Simulation summary

formula, case, method, remark, width (standard deviation) of the distribution of initial-state 1s shifts over gallium atoms [eV], lowest initial-state Ga 1s BE shift relative to the site average [eV], "initial-state E_B,max − ⟨E_B⟩ for the Ga 1s level of these atoms [eV]"
low-density non-crystalline InGaZnO4 (mass density 5.53 g/cm³), "24 Ga atoms, pristine, quenched model 8", r2SCAN, not checked against measurements; a learned potential made the glass, 0.29, -0.58, 0.53
amorphous InGaZnO_x (In/Ga/Zn molar ratio 5/1/6), "6 Ga atoms, pristine, quenched model 3", r2SCAN, not checked against measurements; a learned potential made the glass, 0.22, -0.26, 0.42
amorphous InGaZnO_x (In/Ga/Zn molar ratio 1/2/1), "36 Ga atoms, pristine, quenched model 3", r2SCAN, not checked against measurements; a learned potential made the glass, 0.25, -0.49, 0.42